{"compound": "PF3 adsorbed on Si-terminated Mo3Si(110)", "method": "r²SCAN+rVV10//rev-vdW-DF2", "remark": "the same calculation in rev-vdW-DF2 missed its lab check", "adsorption energy E_ads (negative = bound) [eV]": -1.68, "formation energy relative to HF(g), PH3(g) and H2(g) [eV]": -3.08}
{"compound": "ClF3 adsorbed on β-Si3N4(0001) with 6.0 F and 6.0 NH per nm²", "system": "coverage 0.67 per nm², intact", "method": "r²SCAN+rVV10", "remark": "not checked against measurements", "adsorption energy (negative if bound) [eV]": -0.41}
{"compound": "Si-terminated hexagonal MoSi2(10-11) with adsorbed NH3", "method": "r²SCAN+rVV10//rev-vdW-DF2", "remark": "the same calculation in rev-vdW-DF2 missed its lab check", "adsorption energy E_ads (negative = bound) [eV]": -1.10}
{"compound": "CH2CNH on the Si-terminated (10-12) surface of TaSi2", "method": "RPBE//rev-vdW-DF2", "remark": "the same calculation in rev-vdW-DF2 missed its lab check", "adsorption energy E_ads (negative = bound) [eV]": -1.44, "formation energy relative to CH4(g), NH3(g) and H2(g) [eV]": 2.99}
{"compound": "AlMe3 adsorbed on bare anatase TiO2(101)", "system": "coverage 0.86 per nm², intact", "method": "ωB97M-V//r²SCAN+rVV10", "remark": "not checked against measurements; counts from the monomer, though the vapour can be largely dimers", "adsorption energy (negative if bound) [eV]": -1.59}
{"compound": "octafluorocyclobutane adsorbed on α-cristobalite SiO2(101) with 4.9 Si-CH3 per nm²", "system": "coverage 0.61 per nm², intact", "method": "RPBE-D3//r²SCAN+rVV10", "remark": "not checked against measurements", "adsorption energy (negative if bound) [eV]": -0.22}
{"compound": "ZnEt2 adsorbed on a free monolayer of WS2", "system": "coverage 0.72 per nm², intact", "method": "HSE06-D3//r²SCAN+rVV10", "remark": "not checked against measurements", "adsorption energy (negative if bound) [eV]": -0.77}
{"compound": "EtCpH adsorbed on bare Cu(111)", "system": "coverage 1.14 per nm², intact", "method": "vdW-DF2", "remark": "the same calculation in r2SCAN+rVV10 missed its lab check", "adsorption energy (negative if bound) [eV]": -0.60}